DFT (r2SCAN) predicts that rhombohedral MgHgO$_{2}$ (R-3m) has a net magnetization of 0.00 μB per atom.
DFT (r2SCAN) gives monoclinic LiAg$_{2}$SbSeS$_{3}$ (P2$_{1}$/c) a shear modulus of 10 GPa and a Young's modulus of 26 GPa.
DFT (r2SCAN) predicts that monoclinic Dy$_{6}$UO$_{12}$ (P2$_{1}$/c) (remark: 4f levels left out) has a calculated VBM–CBM gap of 1.83 eV.
phonons at Γ and the response to a field (r2SCAN+rVV10) gives monoclinic CsNa$_{3}$Ga$_{4}$Sb$_{16}$ (Pm) (temperature: 600, bands: hse06, carriers: electrons, doping: 19) a static dielectric constant used in AMSET of 17.9 and an effective polar phonon energy of 12 meV.
DFT (PBEsol) gives trigonal CaZn$_{2}$Al$_{2}$Ge$_{2}$ (P-3m1) a shear modulus of 44 GPa and a Young's modulus of 106 GPa.
DFT (r2SCAN) predicts that LiNbRhGa (F-43m) has a formation energy per atom of -0.57 eV/atom.
r2SCAN+rVV10 gives the (0 3 1) facet of α-nitrogen(III) fluoride a surface energy per unit area of 0.10 J m-2.
AMSET without the carriers' screening of phonons (r2SCAN's bands fitted to HSE06's, with spin-orbit coupling) gives monoclinic CuAgP$_{4}$ (P2$_{1}$) (temperature: 600, bands: hse06, carriers: holes, doping: 19) a Seebeck coefficient calculated with AMSET at 600 K and a hole concentration of 10¹⁹ cm⁻³ of 467 μV K⁻¹, a maximum p-type power factor at 600 K from AMSET of 89.4 μW/(cm K²), a (S²σ)_max for hole doping along the highest-PF axis (AMSET, T = 600 K) of 109.1 μW/(cm K²), a ratio of the maximum p-type power factor along the best axis to the worst-axis power factor at the same carrier concentration (AMSET, 600 K) of 1.6 and a p-type zT_max at 600 K for an assumed κ$_{lat}$ of 2.44.